First-principles data

[r2SCAN] Ca2CoCuO4 [Cmmm] (remark: doubtful: the cell and its end members may not have kept one structure): E_mix (ref. CaCuO2 and CaCoO2, both Cmmm) = -21.64 meV per atom